[r²SCAN] aragonite-type SrCO3: calculated band gap E_g = 5.1 eV
[the bands' velocities (r2SCAN, with PBEsol's spin-orbit correction)] PbSc3N2 (P6_3/mmc, hexagonal): ħω_p (r2SCAN, incl. any SOC correction) = 3.49 eV